First-principles data

Task: estimate the r²SCAN on HSE06 geometries result for the F–Sn complex (F_O–Sn_Hf) in baddeleyite-type HfO2 (charge 0, spin 1/2, on the O site with 3 Hf at a mean 2.08 Å, about C1 symmetry, nucleus: Hf with 7 O at 2.01 to 2.29 Å, 3.84 Å from the atom with the most spin) (remark: this charge is never the stable one).
Answer: local spin population from Voronoi analysis 0.006 electrons

Q: What does PBEsol on HSE06 geometries give for Hg incorporated on the Si sublattice in 4H-SiC (4H polytype, charge -1, spin 1/2, on the hexagonal site of Si, about C1 symmetry, nucleus: Si with 4 C at 1.85 to 1.89 Å, 1.85 Å from the atom with the most spin)?
A: The local spin population from Voronoi analysis is 0.015 electrons.